First-principles data

Q: What does SCAN give for NbCu (R-3m)?
A: The density of states within about 0.2 eV of the Fermi level is 0.846 states/eV per atom and the mean Fermi velocity is 5.625 10⁵ m/s.

Task: estimate the optB86b-vdW result for ordered Hf<sub>0.25</sub>Ti<sub>0.75</sub>O<sub>2</sub> (C2/m) (-0.75% uniaxial strain along [001]).
Answer: hole mass (harmonic mean over directions) 2.890 m_e

Task: estimate the r2SCAN+rVV10 result for a sheet of H<sub>2</sub>FeO<sub>2</sub>.
Answer: largest spin moment on one atom 3.674 μB

Task: estimate the SevenNet-0 (machine-learned potential) result for BaCaTi<sub>2</sub>O<sub>6</sub> (I-42m).
Answer: volume 12.4 Å³/atom